crystal, space group, case, functional, result
Ga3O3N, "R-3m, #166", -, r²SCAN shifted to the HSE06 gap, threshold energy for direct absorption of 1 per micrometer 4.17 eV; calculated absorption threshold measured from the band-gap energy 0.74 eV; threshold energy for direct absorption of 10 per micrometer 5.04 eV; absorption coefficient at 589 nm from direct transitions 0.00 per μm; ideal solar cell efficiency for a 0.5 μm thick absorber with direct absorption only 0.0 %
K3UNb2O9, P-3m1, -, r²SCAN+U, V/N 13.8 Å³ per atom
Cu2Cr3TaS8, "Pmma, #51", -, DFT (r2SCAN), avg. Bader charge (Cu) 0.61 e; avg. Bader charge (Cr) 1.39 e; avg. Bader charge (Ta) 2.13 e; avg. Bader charge (S) -0.94 e
TlMnMoF6, "P-31c, #163", -, r²SCAN+U, avg. Bader charge (Tl) 0.93 e; avg. Bader charge (Mn) 1.65 e; avg. Bader charge (Mo) 2.15 e; avg. Bader charge (F) -0.79 e
RbMo2O2F9, "P2/c, #13", -, r²SCAN+rVV10, magnitude of CQ(Mo) 0.746 MHz; highest-frequency Mo NQR line 0.199 MHz; electric field gradient (EFG) Vzz at oxygen nuclei -4.71 ×10²¹ V/m²; asymmetry parameter of the electric field gradient at O 0.08; magnitude of CQ(O) 2.92 MHz; highest-frequency O NQR line 0.875 MHz
RbAc2PaS6, R3, -, r²SCAN+rVV10 shifted to the HSE06 gap, refractive index at 589 nm (E ⊥ c) 2.30; refractive index at 589 nm for light polarized along c 2.28
Ba4In6O13, Iba2, -, r²SCAN shifted to the HSE06 gap, refractive index n along [100] at λ = 589 nm 2.07; b-axis refractive index at 589 nm 2.14; refractive index at 589 nm for light polarized along c 2.08
3c-Fe7Se8, -, -, DFT (r2SCAN), electron mass m* in the basal (ab) plane 1.5 m_0; effective mass of electrons along the crystallographic c axis 13 m_0
PdGa3, Pnma, -, DFT (r2SCAN), ρλ along the worst axis 15.0 ×10⁻¹⁶ Ω m²
CuGeAs2, I-42d, -, DFT (r2SCAN), electronic density of states at the Fermi level N(EF) 0.52 per eV per atom
Ti2PdC, "Cmcm, #63", -, DFT (r2SCAN), Drude plasma energy ħΩ_p 2.90 eV; root-mean-square Fermi velocity 2.48 ×10⁵ m/s; interconnect figure of merit ρλ 16.3 ×10⁻¹⁶ Ω m²; smallest intraband plasma frequency 2.33 eV; maximum plasma energy ħω_p 3.71 eV; ρλ product along the best axis 10.7 ×10⁻¹⁶ Ω m²
C20H12F6O4, P-1, -, r²SCAN+rVV10, effective mass of electrons along the crystallographic a axis 2.0 m_0
BaSrReN3, "P63/mmc, #194", -, DFT (r2SCAN), V/N 20.8 Å³ per atom
Sc8RuIr2, "C2/m, #12", -, DFT (r2SCAN), volume-normalised absorption cross-section of a small spherical particle in water over 400–700 nm 14 μm²/μm³; volume-normalised absorption cross-section of a small spherical particle in water over 700–1350 nm 5.7 μm²/μm³
LaPdPtSi2, P4/nmm, -, DFT (r2SCAN), formation energy per atom -1.10 eV per atom
HfNbC2, R-3m, -, DFT (r2SCAN), interband imaginary permittivity ε″ at 3 eV 14; interband imaginary permittivity ε″ at 5 eV 12
Bi2TeSI2, "Pm, #6", -, r²SCAN+rVV10, "electron effective mass parallel to the layers 0.24 m_0; electron effective mass for density of states calculations 0.41 m_0; conduction band effective density of states Nc at room temperature 6.6e+18 per cm³; energy of the next conduction band above the lowest one 0.54 eV; hole effective mass mh* 1.5 m_0; in-plane hole effective mass m*h,∥ 1.2 m_0"
K3SnSe3, P21/c, 119Sn Mössbauer spectrum, r²SCAN+rVV10, chemical isomer shift of tin relative to SnO2 or CaSnO3 1.66 mm/s; Sn quadrupole splitting 0.44 mm/s; electric field gradient (EFG) Vzz at tin nuclei -5.28 ×10²¹ V/m²; asymmetry parameter of the electric field gradient at Sn 0.17
KIF2, "R-3m, #166", -, DFT (r2SCAN), formation energy per atom -1.98 eV per atom
Pd3ZnB, "Cmmm, #65", -, DFT (r2SCAN), R(450 nm) 50 %; R(550 nm) 56 %; R(633 nm) 54 %; R(650 nm) 54 %
TiMnRh4Zn2, P4/mmm, -, DFT (r2SCAN), "number of electrons in occupied 3d states per Ti atom 2.8; titanium 3d band centre (filled states only, Fermi level at zero) -2.62 eV; number of electrons in occupied 3d states per Mn atom 5.5; manganese 3d band centre (filled states only, Fermi level at zero) -2.78 eV; number of electrons in occupied 4d states per Rh atom 8.5; rhodium 4d band centre (filled states only, Fermi level at zero) -2.57 eV"
Cd3SeS2, "Fdd2, #43", -, r²SCAN+rVV10, avg. Bader charge (Cd) 0.89 e; avg. Bader charge (Se) -0.82 e; avg. Bader charge (S) -0.93 e
Ca6Ga2Sb, "Immm, #71", -, DFT (r2SCAN), Drude plasma energy ħΩ_p 1.95 eV; root-mean-square Fermi velocity 3.17 ×10⁵ m/s; interconnect figure of merit ρλ 47.8 ×10⁻¹⁶ Ω m²; smallest intraband plasma frequency 1.31 eV; maximum plasma energy ħω_p 2.69 eV; ρλ product along the best axis 31.3 ×10⁻¹⁶ Ω m²
LiAgPuO4, Imma, -, DFT (r2SCAN), dNN(Pu–O) 1.86 Å; dNN(Li–O) 2.02 Å; dNN(Ag–O) 2.15 Å
AuHg3Br, R-3m, -, r²SCAN+rVV10, electric field gradient (EFG) Vzz at bromine nuclei 13.6 ×10²¹ V/m²; asymmetry parameter of the electric field gradient at Br 0.00; magnitude of CQ(Br) 102 MHz; highest-frequency Br NQR line 50.9 MHz
GaSiSe3, P-31m, -, r²SCAN+rVV10, ratio of bulk to shear moduli (K/G) 1.88; longitudinal elastic wave velocity (vl) 3.60 km s⁻¹; transverse speed of sound 2.01 km s⁻¹; mean sound speed 2.24 km s⁻¹; θ_Debye 234 K; minimum lattice contribution to the thermal conductivity 0.52 W/mK
Nb5Sb4, "I4/m, #87", -, DFT (r2SCAN), bulk modulus B 100 GPa
Ca8Au2In, "C2/m, #12", -, DFT (r2SCAN), formation energy per atom -0.45 eV per atom
La2Cu4AgGe3, "P-4m2, #115", -, DFT (r2SCAN), ⟨V_Bader⟩(La) 21.7 Å3; ⟨V_Bader⟩(Cu) 15.0 Å3; ⟨V_Bader⟩(Ag) 19.3 Å3; ⟨V_Bader⟩(Ge) 20.4 Å3
VW4Mo4, "Fmmm, #69", -, DFT (r2SCAN), interband imaginary permittivity ε″ at 0.5 eV 24; interband imaginary permittivity ε″ at 0.75 eV 22; interband imaginary permittivity ε″ at 1 eV 28; interband imaginary permittivity ε″ at 1.25 eV 29; interband imaginary permittivity ε″ at 1.5 eV 31; interband imaginary permittivity ε″ at 2 eV 25
Bi2MnTe4, "C2/m, #12", -, r²SCAN+rVV10 shifted to the HSE06 gap, refractive index along c* at a wavelength of 589 nm 4.77; refractive index n along [100] at λ = 589 nm 5.90; b-axis refractive index at 589 nm 6.11
CuAu4, "C2/m, #12", -, DFT (r2SCAN), electronic density of states at the Fermi level N(EF) 0.26 per eV per atom